Relaxed structures from a DFT study of Cu on Al's site at the Al core of the 30° Shockley partial in AlSb (F-43m)

They can include metastable forms and reference structures, such as a clean host or a free molecule. Learned potentials proposed many of the starting structures, and made any amorphous part.

The defect in the dipole's cell (Al287CuSb288, charge -1, net moment 1 μB), relaxed in r2SCAN:
576
Lattice="23.3494 -21.4254 1.0394 22.1577 21.4254 -0.9375 0 0 17.4789" pbc="T T T"
Sb 13.609 10.243 -0.392
Al 16.146 11.14 -0.271
Al 31.296 11.144 -0.322
Sb 16.166 13.829 -0.258
Sb 18.732 6.682 -0.206
Sb 26.313 6.669 -0.162
Al 21.262 7.562 -0.166
Al 28.826 7.562 -0.216
Sb 21.23 10.238 -0.189
Sb 28.791 10.232 -0.231
Al 23.756 11.123 -0.18
Al 18.707 14.709 -0.175
Al 26.275 14.69 -0.178
Sb 23.876 3.105 -0.072
Al 18.805 4.007 -0.13
Al 26.388 3.996 -0.09
Sb 23.755 13.799 -0.15
Sb 18.764 17.389 -0.101
Sb 26.298 17.365 -0.1
Al 21.304 18.287 -0.059
Al 16.576 0.45 0.046
Sb 14.117 -0.49 0.109
Sb 21.513 -0.454 0.068
Al 24.021 0.434 0.064
Al 14.143 -3.171 0.29
Al 29.26 -3.128 0.28
Sb 31.903 -7.572 0.436
Sb 34.446 -3.932 0.446
Al 11.689 -6.864 0.497
Al 34.434 -6.629 0.543
Sb 11.711 -4.235 0.503
Sb 9.138 -7.628 0.647
Al 6.649 -3.153 0.778
Al 36.998 -3.059 0.88
Sb 6.698 -0.461 0.96
Al 4.245 0.479 1.044
Sb 44.803 -0.451 1.123
Al 42.289 0.456 1.149
Sb 37.135 -0.39 1.275
Sb 4.606 3.138 1.317
Al 7.18 4.001 1.405
Sb 7.235 6.684 1.501
Al 37.549 4.077 1.592
Sb 37.611 6.739 1.643
Al 9.788 7.542 1.703
Sb 12.442 3.07 1.822
Sb 35.044 3.257 1.802
Al 32.588 7.616 1.813
Sb 32.57 10.276 1.837
Al 12.341 11.164 1.769
Sb 14.912 6.678 1.873
Sb 17.425 10.252 1.928
Sb 10.438 -0.673 2.013
Al 14.971 3.998 1.956
Al 30.161 4.002 2.033
Sb 22.533 6.671 2.029
Sb 30.095 6.678 1.96
Al 17.446 7.571 1.961
Al 25.054 7.556 2.025
Sb 25.016 10.23 2.003
Al 19.959 11.136 1.989
Al 27.535 11.118 1.963
Sb 19.969 13.815 2.014
Sb 27.524 13.788 1.991
Al 22.499 14.703 2.04
Sb 20.087 3.114 2.079
Sb 27.656 3.105 2.101
Al 22.609 3.998 2.103
Sb 22.546 17.38 2.119
Al 25.072 18.284 2.106
Sb 32.708 -0.463 2.196
Al 12.828 0.439 2.231
Al 27.812 0.432 2.24
Al 22.895 -17.395 2.338
Sb 17.766 -0.452 2.28
Sb 25.305 -0.461 2.258
Al 20.268 0.445 2.253
Sb 20.365 -18.298 2.36
Sb 22.978 -14.718 2.431
Al 25.509 -13.827 2.449
Sb 22.93 -4.016 2.388
Al 17.886 -3.125 2.401
Al 25.45 -3.132 2.402
Al 17.963 -13.807 2.492
Sb 17.973 -11.136 2.526
Sb 25.539 -11.15 2.484
Al 28.073 -10.266 2.538
Al 20.489 -10.249 2.481
Sb 20.469 -7.576 2.467
Sb 28.066 -7.589 2.512
Al 15.427 -6.709 2.54
Al 22.989 -6.69 2.455
Sb 15.388 -4.036 2.486
Sb 30.558 -4.021 2.505
Al 30.599 -6.697 2.596
Al 10.407 -3.286 2.623
Al 33.083 -3.085 2.564
Al 35.03 0.716 2.611
Sb 33.162 -11.186 2.696
Al 12.94 -10.298 2.665
Sb 12.932 -7.641 2.697
Sb 35.71 -7.565 2.754
Al 7.881 -6.754 2.85
Sb 7.889 -4.091 2.914
Al 38.256 -6.697 2.965
Sb 38.31 -4.016 3.037
Al 8.166 0.441 3.038
Al 40.871 -3.14 3.141
Sb 3.029 -0.456 3.213
Al 0.534 0.46 3.254
Sb 41.12 -0.469 3.352
Al 38.628 0.414 3.41
Sb 8.505 3.075 3.572
Sb 38.788 3.107 3.72
Al 11.084 3.909 3.944
Sb 11.074 6.614 3.916
Al 36.365 7.615 3.853
Al 33.869 4.175 4.017
Sb 33.83 6.815 4.007
Al 13.609 7.55 4.034
Sb 13.61 10.246 3.978
Al 31.316 11.134 4.049
Sb 28.801 10.238 4.139
Al 16.149 11.137 4.104
Sb 16.169 13.822 4.123
Sb 16.267 3.111 4.181
Sb 31.429 3.105 4.211
Al 18.796 4.003 4.241
Sb 18.728 6.679 4.161
Sb 26.327 6.669 4.21
Al 21.257 7.564 4.202
Al 28.842 7.565 4.152
Sb 21.23 10.241 4.176
Al 23.756 11.13 4.187
Sb 23.763 13.808 4.213
Al 18.709 14.703 4.205
Al 26.286 14.703 4.188
Sb 23.888 3.108 4.301
Al 26.402 3.994 4.284
Sb 18.765 17.38 4.29
Sb 26.334 17.381 4.26
Al 21.304 18.283 4.322
Sb 21.554 -0.45 4.443
Al 16.45 0.445 4.429
Al 24.064 0.438 4.443
Al 31.533 0.412 4.42
Sb 24.146 -18.29 4.515
Al 26.691 -17.39 4.544
Sb 13.942 -0.472 4.504
Sb 29.034 -0.463 4.47
Al 19.131 -17.395 4.571
Sb 26.773 -14.713 4.636
Al 21.726 -13.822 4.626
Sb 24.258 -7.58 4.649
Sb 19.154 -4.015 4.59
Sb 26.733 -4.024 4.609
Al 21.664 -3.122 4.564
Sb 19.207 -14.717 4.659
Al 29.317 -13.833 4.714
Sb 21.747 -11.144 4.663
Sb 29.355 -11.148 4.735
Al 16.718 -10.25 4.724
Al 24.272 -10.256 4.666
Sb 16.697 -7.581 4.717
Al 19.209 -6.687 4.653
Al 26.787 -6.698 4.683
Al 14.105 -3.143 4.656
Al 29.26 -3.127 4.659
Sb 14.213 -11.156 4.826
Sb 31.913 -7.564 4.803
Sb 34.477 -3.912 4.806
Al 31.897 -10.26 4.857
Al 11.643 -6.713 4.865
Al 34.447 -6.619 4.904
Sb 11.609 -4.033 4.872
Sb 9.139 -7.623 5.019
Al 6.703 -3.146 5.141
Al 37.063 -3.104 5.233
Al 35.118 0.715 5.232
Sb 6.921 -0.463 5.251
Al 4.404 0.454 5.354
Sb 44.81 -0.46 5.537
Sb 37.444 -0.474 5.639
Al 42.316 0.455 5.59
Sb 4.628 3.126 5.67
Al 7.197 3.987 5.754
Al 37.607 4.089 5.934
Sb 7.246 6.675 5.856
Sb 37.63 6.748 6.013
Sb 35.126 3.227 6.146
Al 9.795 7.538 6.068
Al 12.34 11.17 6.138
Sb 12.415 3.055 6.202
Sb 14.905 6.666 6.245
Al 32.597 7.61 6.234
Sb 32.573 10.273 6.229
Al 14.95 3.982 6.332
Sb 30.1 6.679 6.335
Al 17.441 7.56 6.331
Sb 17.428 10.239 6.297
Al 27.532 11.119 6.33
Sb 20.086 3.117 6.447
Al 30.174 4.002 6.386
Sb 22.531 6.674 6.395
Al 25.052 7.559 6.388
Sb 25.013 10.232 6.369
Al 19.961 11.126 6.358
Sb 19.98 13.803 6.383
Sb 27.52 13.789 6.362
Al 22.509 14.7 6.407
Sb 27.669 3.104 6.48
Al 22.607 4 6.469
Sb 22.567 17.376 6.484
Al 25.094 18.288 6.466
Sb 17.764 -0.451 6.608
Sb 33 -0.382 6.56
Al 20.264 0.446 6.598
Sb 20.377 -18.292 6.741
Al 22.903 -17.388 6.715
Sb 25.323 -0.455 6.661
Al 12.654 0.416 6.682
Al 27.84 0.434 6.667
Sb 22.985 -14.711 6.803
Al 25.514 -13.816 6.821
Sb 20.472 -7.569 6.843
Al 22.992 -6.684 6.829
Sb 15.374 -4.029 6.839
Sb 22.935 -4.01 6.764
Al 17.874 -3.123 6.76
Al 25.458 -3.127 6.779
Al 17.979 -13.796 6.861
Sb 17.979 -11.127 6.901
Sb 25.547 -11.138 6.853
Al 28.082 -10.253 6.909
Al 20.496 -10.242 6.854
Sb 28.084 -7.572 6.881
Al 15.422 -6.7 6.901
Sb 30.598 -3.99 6.87
Al 33.13 -3.041 6.923
Al 12.936 -10.283 7.013
Sb 12.922 -7.624 7.013
Al 30.62 -6.674 6.963
Sb 33.165 -11.187 7.065
Sb 35.707 -7.555 7.127
Al 10.385 -3.234 7.138
Al 7.873 -6.745 7.221
Al 38.257 -6.702 7.348
Sb 7.876 -4.088 7.309
Sb 38.308 -4.02 7.436
Al 40.865 -3.132 7.526
Sb 3.121 -0.453 7.526
Al 8.048 0.455 7.543
Sb 10.418 -0.643 7.588
Al 0.629 0.459 7.594
Sb 41.067 -0.454 7.776
Al 38.577 0.503 7.863
Sb 8.466 3.094 7.958
Sb 38.792 3.167 8.113
Al 36.371 7.62 8.221
Al 11.059 3.902 8.319
Sb 11.066 6.609 8.289
Sb 13.609 10.242 8.345
Al 33.915 4.007 8.402
Sb 33.877 6.693 8.384
Al 13.601 7.546 8.402
Al 31.294 11.156 8.41
Sb 16.273 3.108 8.549
Sb 18.729 6.683 8.533
Al 28.828 7.56 8.52
Sb 21.229 10.24 8.549
Sb 28.792 10.232 8.505
Al 16.152 11.122 8.472
Sb 16.181 13.803 8.489
Sb 31.425 3.133 8.592
Al 18.795 4.008 8.609
Al 26.392 3.997 8.648
Sb 26.314 6.671 8.577
Al 21.258 7.565 8.572
Al 23.755 11.128 8.558
Sb 23.758 13.805 8.588
Al 18.719 14.693 8.57
Al 26.278 14.701 8.559
Sb 18.788 17.37 8.65
Sb 26.313 17.376 8.638
Sb 23.879 3.107 8.667
Al 21.328 18.28 8.687
Sb 14.056 -0.468 8.837
Sb 21.512 -0.448 8.815
Sb 29.215 -0.441 8.841
Al 16.526 0.442 8.791
Al 24.027 0.435 8.814
Al 31.756 0.487 8.782
Sb 24.172 -18.289 8.879
Al 26.712 -17.392 8.902
Al 21.65 -3.12 8.933
Al 19.153 -17.384 8.953
Sb 19.218 -14.706 9.033
Sb 26.784 -14.713 8.998
Al 21.736 -13.814 8.998
Sb 21.759 -11.137 9.032
Al 24.283 -10.247 9.036
Sb 24.274 -7.57 9.017
Al 19.196 -6.682 9.023
Sb 19.135 -4.008 8.958
Sb 26.762 -4.005 8.977
Al 14.11 -3.144 9.026
Al 29.297 -3.115 9.028
Al 29.329 -13.84 9.076
Sb 29.36 -11.152 9.102
Al 16.709 -10.246 9.094
Sb 16.681 -7.575 9.087
Al 26.803 -6.683 9.051
Sb 14.195 -11.137 9.193
Al 31.899 -10.26 9.225
Sb 31.913 -7.562 9.174
Al 11.679 -6.815 9.238
Sb 11.673 -4.187 9.246
Sb 34.462 -3.902 9.19
Al 34.443 -6.612 9.28
Sb 9.136 -7.616 9.383
Al 6.666 -3.126 9.519
Al 37.037 -3.089 9.62
Sb 6.75 -0.44 9.705
Al 4.286 0.469 9.774
Sb 44.905 -0.464 9.879
Al 42.417 0.452 9.923
Sb 37.267 -0.42 10.004
Sb 4.608 3.135 10.052
Al 7.181 3.996 10.137
Sb 7.237 6.68 10.237
Al 37.615 4.105 10.352
Sb 37.632 6.761 10.389
Al 9.79 7.535 10.44
Al 32.586 7.63 10.544
Al 12.339 11.162 10.505
Sb 12.43 3.057 10.566
Sb 35.13 3.24 10.65
Sb 14.907 6.673 10.611
Sb 32.567 10.289 10.567
Al 14.954 3.991 10.694
Sb 30.097 6.683 10.697
Al 17.442 7.564 10.703
Sb 17.426 10.244 10.675
Sb 25.012 10.232 10.74
Al 19.96 11.129 10.731
Al 27.53 11.12 10.697
Sb 27.521 13.79 10.728
Sb 20.078 3.115 10.816
Sb 27.659 3.106 10.837
Al 22.599 3.999 10.837
Al 30.16 4.007 10.783
Sb 22.527 6.673 10.766
Al 25.048 7.559 10.76
Sb 19.975 13.807 10.762
Al 22.504 14.699 10.783
Al 25.085 18.285 10.848
Sb 10.367 -0.652 10.89
Sb 22.558 17.376 10.868
Sb 25.344 -0.452 10.993
Sb 17.731 -0.448 11.024
Al 12.751 0.415 10.994
Al 20.238 0.445 10.989
Al 27.867 0.436 10.988
Sb 20.405 -18.294 11.111
Al 22.924 -17.389 11.082
Sb 22.939 -4.008 11.123
Al 17.868 -3.12 11.141
Al 25.462 -3.124 11.139
Sb 32.932 -0.399 11.121
Sb 22.995 -14.712 11.172
Al 17.985 -13.792 11.234
Al 25.523 -13.82 11.188
Sb 25.55 -11.141 11.222
Al 20.499 -10.239 11.219
Sb 20.476 -7.567 11.203
Al 22.996 -6.681 11.192
Sb 15.365 -4.02 11.221
Sb 17.982 -11.124 11.265
Al 28.084 -10.255 11.275
Sb 28.083 -7.574 11.251
Al 15.416 -6.692 11.28
Al 30.617 -6.677 11.336
Sb 30.594 -3.992 11.251
Al 33.135 -3.075 11.347
Sb 33.163 -11.191 11.435
Al 12.934 -10.275 11.403
Sb 12.918 -7.616 11.437
Al 10.391 -3.23 11.4
Sb 35.708 -7.566 11.493
Al 35.341 0.71 11.537
Al 7.874 -6.744 11.586
Al 38.261 -6.722 11.702
Sb 7.886 -4.086 11.659
Sb 38.322 -4.047 11.777
Al 40.883 -3.161 11.883
Al 8.172 0.435 11.861
Sb 3.075 -0.457 11.964
Al 0.582 0.455 12.021
Sb 41.2 -0.495 12.091
Al 38.739 0.422 12.106
Sb 8.484 3.084 12.322
Sb 38.829 3.109 12.476
Al 36.366 7.629 12.59
Al 11.065 3.9 12.678
Sb 11.07 6.608 12.658
Sb 33.826 6.849 12.737
Sb 13.608 10.242 12.717
Al 33.842 4.22 12.779
Al 13.604 7.545 12.772
Al 16.146 11.134 12.849
Al 31.309 11.142 12.779
Sb 16.257 3.106 12.919
Sb 18.723 6.674 12.904
Sb 26.32 6.673 12.942
Al 21.253 7.56 12.943
Al 28.833 7.572 12.885
Sb 21.228 10.236 12.919
Sb 28.796 10.243 12.872
Al 23.755 11.126 12.928
Sb 16.166 13.82 12.871
Al 18.708 14.696 12.949
Al 26.285 14.698 12.929
Sb 23.878 3.109 13.031
Sb 31.414 3.127 12.963
Al 18.788 3.998 12.982
Al 26.389 3.998 13.013
Sb 23.762 13.803 12.958
Sb 18.763 17.374 13.04
Sb 26.331 17.376 13.009
Al 21.302 18.279 13.065
Sb 21.545 -0.451 13.162
Sb 29.094 -0.447 13.219
Al 16.42 0.439 13.188
Al 24.051 0.438 13.155
Sb 24.16 -18.292 13.264
Al 19.164 -17.389 13.317
Al 26.7 -17.392 13.283
Sb 19.151 -4.015 13.321
Sb 26.744 -4.016 13.345
Al 21.662 -3.122 13.297
Sb 13.9 -0.47 13.28
Al 31.607 0.447 13.284
Sb 19.22 -14.711 13.402
Sb 26.777 -14.714 13.377
Al 21.737 -13.817 13.365
Al 29.319 -13.835 13.45
Sb 21.754 -11.14 13.401
Al 24.278 -10.252 13.403
Sb 16.697 -7.576 13.448
Sb 24.264 -7.575 13.386
Al 19.209 -6.685 13.389
Al 26.793 -6.692 13.421
Al 14.095 -3.139 13.408
Al 29.273 -3.117 13.404
Sb 29.353 -11.151 13.474
Al 16.72 -10.244 13.46
Sb 31.903 -7.576 13.545
Sb 14.213 -11.144 13.556
Al 31.893 -10.268 13.595
Al 11.637 -6.706 13.621
Sb 11.598 -4.026 13.635
Sb 34.449 -3.953 13.581
Al 34.435 -6.646 13.651
Sb 9.134 -7.618 13.752
Al 6.698 -3.153 13.884
Al 37.013 -3.112 13.92
Sb 6.898 -0.471 14.041
Sb 37.195 -0.43 14.096
Al 4.394 0.454 14.135
Cu 34.98 0.737 14.136
Sb 44.808 -0.463 14.287
Al 42.309 0.451 14.349
Sb 4.625 3.128 14.419
Al 7.187 4.002 14.493
Sb 7.241 6.684 14.601
Al 37.531 4.076 14.651
Sb 37.618 6.738 14.743
Sb 35.061 3.17 14.832
Al 9.792 7.54 14.806
Al 12.34 11.163 14.878
Sb 12.396 3.04 14.951
Sb 14.897 6.656 14.985
Al 32.578 7.637 14.96
Sb 17.423 10.235 15.042
Sb 32.565 10.293 14.959
Al 14.942 3.97 15.071
Al 30.139 4.022 15.127
Sb 22.531 6.672 15.134
Sb 30.085 6.695 15.069
Al 17.435 7.554 15.074
Al 25.052 7.556 15.127
Sb 25.013 10.228 15.11
Al 19.958 11.122 15.101
Al 27.531 11.113 15.07
Sb 19.975 13.8 15.128
Sb 27.517 13.782 15.103
Al 22.505 14.695 15.15
Sb 20.087 3.114 15.183
Sb 27.642 3.107 15.208
Al 22.607 3.998 15.206
Sb 22.557 17.372 15.229
Al 25.082 18.283 15.209
Sb 17.779 -0.456 15.338
Al 20.275 0.445 15.328
Sb 25.284 -0.463 15.37
Sb 33.056 -0.39 15.403
Al 27.784 0.434 15.362
Sb 20.383 -18.298 15.492
Al 22.907 -17.391 15.461
Sb 22.982 -14.715 15.545
Sb 22.929 -4.017 15.496
Al 17.884 -3.128 15.499
Al 25.45 -3.132 15.509
Al 12.659 0.412 15.508
Al 17.967 -13.803 15.596
Al 25.511 -13.821 15.561
Sb 17.975 -11.132 15.635
Sb 25.541 -11.144 15.593
Al 28.075 -10.262 15.648
Al 20.492 -10.248 15.59
Sb 20.47 -7.575 15.577
Sb 28.072 -7.583 15.621
Al 15.43 -6.709 15.639
Al 22.989 -6.69 15.564
Sb 15.385 -4.038 15.571
Sb 30.578 -4.011 15.615
Al 12.938 -10.294 15.75
Sb 12.932 -7.639 15.748
Al 30.606 -6.688 15.705
Al 33.094 -3.037 15.687
Sb 33.163 -11.188 15.805
Sb 35.703 -7.567 15.869
Al 10.379 -3.281 15.921
Al 7.872 -6.764 15.962
Al 38.238 -6.671 16.076
Sb 7.865 -4.106 16.054
Sb 38.269 -3.975 16.156
Al 40.83 -3.119 16.251
Sb 3.086 -0.457 16.286
Al 7.991 0.474 16.318
Al 0.597 0.457 16.351
Sb 10.368 -0.666 16.533
Sb 40.89 -0.429 16.454
Al 38.333 0.512 16.504
Sb 8.458 3.107 16.7
Sb 38.73 3.156 16.828
Al 33.859 4.043 17.05
Sb 11.063 6.618 17.03
Al 36.355 7.607 16.952
Al 11.056 3.915 17.062
Sb 33.847 6.719 17.1
Al 13.603 7.547 17.143
Sb 16.281 3.109 17.287
Sb 31.383 3.123 17.307
Al 31.575 0.451 17.424
Sb 29.074 -0.461 17.543
Sb 24.166 -18.292 17.628
Al 26.705 -17.39 17.647
Al 19.106 -17.4 17.679
Sb 26.778 -14.714 17.741
Al 21.717 -13.826 17.736
Sb 19.142 -4.017 17.695
Sb 26.733 -4.023 17.715
Al 21.654 -3.125 17.669
Sb 19.195 -14.72 17.768
Al 29.321 -13.84 17.82
Sb 29.353 -11.155 17.844
Sb 21.746 -11.149 17.771
Al 16.707 -10.257 17.83
Al 24.271 -10.259 17.775
Sb 16.687 -7.586 17.823
Sb 24.259 -7.583 17.757
Al 19.2 -6.69 17.761
Al 26.786 -6.698 17.79
Sb 14.195 -11.151 17.929
Al 31.893 -10.265 17.965
